Calculated properties

Crystal	Space group	Functional	Remark	Formation energy referenced to the Cmcm phases of InVO<sub>4</sub> and InTaO<sub>4</sub> [meV per atom]
orthorhombic VTaIn<sub>2</sub>O<sub>8</sub>	Amm2	r2SCAN meta-GGA	doubtful: it includes the strain energy of another functional's geometry	8.695